Compound & System & Method & Remark & ΔE$_a$,app (covered − clean), with gas-phase reference states [eV] \\
\hline
dissociation of adsorbed CHCCHCC into adsorbed CHCC and CHC on mixed Al/Ir-terminated IrAl(110) precovered with 15.6 aluminum atoms per nm² & A = 1.02 nm² & RPBE//rev-vdW-DF2 & the barrier may be too high, as the path starts above the reactants' lowest state; the surface itself rearranges & -0.33 \\
MoF$_5$* → MoF$_4$* + F* elementary reaction on Si-terminated Mo$_3$Si ((110) facet) with an F precoverage of 14.8 per nm² & A = 1.35 nm² & optB88-vdW//rev-vdW-DF2 & the same calculation in rev-vdW-DF2 missed its lab check on clean surfaces' barriers; the layer has a lower arrangement that the search missed; the surface itself rearranges; the layer rearranges into a higher form than its reference, and a lower one may exist; may include a further rebuilding of the surface; only an estimate, as no saddle converged; it binds differently on the clean surface & 3.44 \\